[r2SCAN+U, harmonic] zircon-type LuVO4, element: V: square root of the one-axis MSD of vanadium atoms at 298 K calculated with r²SCAN+U = 0.065 angstrom